## Pb2TiSe2S2 in Fmm2
GGA-PBEsol results
formation energy from the elements: -0.73 eV per atom